DFT results

[PBE] Zn5CdS2Se4 in R3 (remark: doubtful: it includes the strain energy of another functional's geometry): mixing enthalpy with respect to R3 Cd₃SSe₂ and R3 Zn₃SSe₂ = 13.9 meV per atom